{"compound": "NaPdH2F8", "space_group": "P-1", "method": "r2SCAN+rVV10", "depth of the other spin channel's band edge below the valence band maximum [eV]": 0.15, "opposite-spin conduction band edge above the CBM [eV]": 2.32}
{"compound": "trigonal Cd1 Cl6 K1 U1", "space_group": "No. 163", "method": "r2SCAN+U", "depth of the other spin channel's band edge below the valence band maximum [eV]": 3.17, "opposite-spin conduction band edge above the CBM [eV]": 0.08}
{"compound": "monoclinic Cl2 H2 I2 U1", "space_group": "No. 12", "method": "r2SCAN+rVV10", "depth of the other spin channel's band edge below the valence band maximum [eV]": 1.16, "opposite-spin conduction band edge above the CBM [eV]": 0.73}
{"compound": "Ce2US5", "space_group": "Pnma", "method": "r2SCAN", "depth of the other spin channel's band edge below the valence band maximum [eV]": 1.10, "opposite-spin conduction band edge above the CBM [eV]": 0.50}
{"compound": "orthorhombic Co2 F3 O1", "space_group": "No. 63", "method": "r2SCAN+U", "depth of the other spin channel's band edge below the valence band maximum [eV]": 0.12, "opposite-spin conduction band edge above the CBM [eV]": 2.24}
{"compound": "orthorhombic Cs2 Mn1 S4 V1", "space_group": "No. 70", "method": "r2SCAN+rVV10", "depth of the other spin channel's band edge below the valence band maximum [eV]": 0.54, "opposite-spin conduction band edge above the CBM [eV]": 0.67}
{"compound": "trigonal Cl6 In1 Tl1 U1", "space_group": "No. 163", "method": "r2SCAN+U", "depth of the other spin channel's band edge below the valence band maximum [eV]": 0.52, "opposite-spin conduction band edge above the CBM [eV]": 0.92}
{"compound": "monoclinic O8 P2 Sc1 Sr1", "space_group": "No. 12", "method": "r2SCAN", "depth of the other spin channel's band edge below the valence band maximum [eV]": 0.04, "opposite-spin conduction band edge above the CBM [eV]": 4.05}
{"compound": "trigonal Ac1 Hf1 Np1 O6", "space_group": "No. 163", "method": "r2SCAN+U", "depth of the other spin channel's band edge below the valence band maximum [eV]": 1.33, "opposite-spin conduction band edge above the CBM [eV]": 0.59}
{"compound": "CsLiPuCl5", "space_group": "C2/c", "method": "r2SCAN+U", "depth of the other spin channel's band edge below the valence band maximum [eV]": 1.81, "opposite-spin conduction band edge above the CBM [eV]": 1.67}
{"compound": "NiCoFeO4", "space_group": "Imma", "method": "r2SCAN+U", "depth of the other spin channel's band edge below the valence band maximum [eV]": 0.66, "opposite-spin conduction band edge above the CBM [eV]": 0.08}
{"compound": "orthorhombic K3 O4 Pt2", "space_group": "No. 63", "method": "r2SCAN", "depth of the other spin channel's band edge below the valence band maximum [eV]": 0.11, "opposite-spin conduction band edge above the CBM [eV]": 2.65}
{"compound": "rhombohedral Ba3 Ir1 O6 Sr1", "space_group": "No. 167", "method": "r2SCAN", "depth of the other spin channel's band edge below the valence band maximum [eV]": 0.16, "opposite-spin conduction band edge above the CBM [eV]": 2.07}
{"compound": "monoclinic Ba2 F8 Tc1", "space_group": "No. 12", "method": "r2SCAN", "depth of the other spin channel's band edge below the valence band maximum [eV]": 1.63, "opposite-spin conduction band edge above the CBM [eV]": 1.14}
{"compound": "trigonal Ba1 F6 K1 V1", "space_group": "No. 156", "method": "r2SCAN+U", "depth of the other spin channel's band edge below the valence band maximum [eV]": 3.40, "opposite-spin conduction band edge above the CBM [eV]": 1.18}
{"compound": "MgMn5O8", "space_group": "I-4m2", "method": "r2SCAN+U", "depth of the other spin channel's band edge below the valence band maximum [eV]": 0.24, "opposite-spin conduction band edge above the CBM [eV]": 0.02}